| Compound | Space group | Case | Method | Remark | Result | measured |
|---|---|---|---|---|---|---|
| pyrite-type SnO2 | Pa-3, no. 205 | C_O | r2SCAN with HSE06 band edges | further charges may be stable | (0/+) CTL above the VBM 2.56 eV; (0/+) CTL below the CBM 0.01 eV | - |
| CdZnTe2 | Cm | (30-1) surface, ending in CdZnTe2 over CdZnTe2, from the bulk band edges | HSE06 | - | electron affinity (EA) 3.84 eV | - |
| ordered W0.75Mo0.25S2 | P-6m2, no. 187 | V_S, 2h (1/3, 2/3, z) site with z = 0.44 | r2SCAN+rVV10 with HSE06 band edges | - | E_ZPL (hole capture, initial charge -1) 0.89 eV; Franck-Condon shift dFC for capture of a hole by a center of charge -1 0.06 eV; emission peak energy for radiative hole capture in charge state -1 0.83 eV; FWHM at room temperature of the luminescence from hole capture by a centre of charge -1 0.13 eV | - |
| double perovskite BaLaMn2O6 | - | - | r2SCAN+U | - | magnetic moment per atom 0.70 μB per atom | saturation moment per atom 0.6 μB (A-site ordered perovskite, tetragonal, in 5 T field, magnetization) |
| stannite Cu2HgGeS4 | I-42m | Mg on Cu's site | HSE06 | - | (0/+) CTL above the VBM 1.08 eV; (0/+) CTL below the CBM 0.00 eV | - |
| (001) La3Si3Cl2 surface | C2/m, no. 12 | top layer Si, then Cl | r2SCAN+rVV10 | - | outward displacement of the outermost Si atoms relative to the slab centre -0.10 angstrom | - |
| α-GeTe | R3m | Ni on Ge's site | r2SCAN+rVV10 with HSE06 band edges | - | unpaired-spin count for q = 0 2; unpaired-spin count for q = -2 0.00 | - |
| argyrodite-type Ag7TaS6 | Pc, no. 7 | Ti_Ta | r2SCAN with HSE06 band edges | - | unpaired-spin count for q = 0 1; unpaired-spin count for q = -1 0.00 | - |
| Cu3Si | I4/mmm | (101) surface, ending in Si over Cu and Cu and, on the other side, ending in Cu over Si, Cu and Cu | r2SCAN | - | averaged surface energy E_surf 1.62 J m⁻²; average tensile surface stress (τ11 + τ22)/2 1.2 N/m | - |
| ZrSe3 (zirconium selenide) | Cmcm, no. 63 | (110) face, top layer Se, then Zr | r2SCAN+rVV10 | - | outward displacement of the outermost Se atoms relative to the slab centre 0.01 angstrom | - |
| (100) L21 Co2ZrAl surface | - | top layer a half layer of Co, then ZrAl | r2SCAN | - | surface formation energy 2.56 J m⁻² | - |
| scheelite-type ZrGeO4 | - | H_i, growth conditions giving the lowest defect formation energy | r2SCAN with HSE06 band edges | - | defect formation energy at mid-gap 1.18 eV | - |
| MgIn2S4 (magnesium indium sulfide) | Fd-3m, no. 227 | (110) face, top layer a half layer of S, then a half layer of In, a half layer of S and MgInS2 | r2SCAN | - | surface formation energy 0.71 J m⁻² | - |
| (11-1) CuGaTeSe surface | Cc, no. 9 | top layer Te, then Ga, from the bulk band edges | r2SCAN+rVV10 | - | valence band maximum below the vacuum level 4.82 eV | - |
| Mg4RhIrGe2 (magnesium rhodium iridium germanide) | P-6m2, no. 187 | (10-11) face, top layer Mg, then Mg, MgGe and Ir and, on the other side, top layer MgGe, then Rh | r2SCAN | - | averaged surface energy E_surf 1.31 J m⁻²; average tensile surface stress (τ11 + τ22)/2 1.4 N/m | - |
| RbCuCl3 (rubidium copper chloride) | C2/c, no. 15 | (110) face, top layer RbCl, then Rb | r2SCAN | - | local magnetic moment of the topmost Cu atoms 0.58 μ_B | - |
| CaRh2B2 (calcium rhodium boride) | Fddd, no. 70 | (001) face, top layer Rh, then CaB2 | r2SCAN | - | outward displacement of the outermost Rh atoms relative to the slab centre -0.20 angstrom | - |
| Cu2ZrIn0.25Al0.75 | Fm-3m, no. 225 | substitutionally disordered alloy | r2SCAN | - | mixing enthalpy ΔH_mix 1.7 meV per atom; regular-solution interaction parameter 0.036 eV per shared site; calculated density 7.27 g cm⁻³; relative volume of mixing ΔV_mix/V_Vegard 0.1 % | - |
| Na2Te2O5 | C2/c, no. 15 | V_Na, 8f (0.17, 0.01, 0.71), growth conditions giving the lowest defect formation energy | r2SCAN with HSE06 band edges | further charges may be stable | defect formation energy at mid-gap 0.41 eV | - |
| CuAu-ordered Ga0.5Al0.5N | - | V_N | r2SCAN with HSE06 band edges | - | (2+/3+) CTL above the VBM 0.43 eV; (2+/3+) CTL below the CBM 3.74 eV; (+/2+) CTL above the VBM 0.63 eV; (+/2+) CTL below the CBM 3.54 eV; (0/+) CTL above the VBM 3.50 eV; (0/+) CTL below the CBM 0.67 eV | - |
| Ag2MgSiTe4 | I-42m, no. 121 | Li_Mg | r2SCAN+rVV10 with HSE06 band edges | - | (-/0) CTL above the VBM 0.07 eV; (-/0) CTL below the CBM 1.35 eV | - |
| BeBr2 | Ibam | (010) surface, ending in Br over Be, from the bulk band edges | r2SCAN+rVV10 | - | electron affinity (EA) 1.48 eV | - |
| BaMg(CO3)2 | R-3 | Ba vacancy, in the growth that favours it most | r2SCAN with HSE06 band edges | further charges may be stable | defect formation energy at mid-gap -0.52 eV | - |
| hexagonal delafossite CuScO2 | - | Mg_Sc, growth conditions giving the lowest defect formation energy | r2SCAN with HSE06 band edges | further charges may be stable | formation energy at the VBM for charge state -1 1.18 eV | - |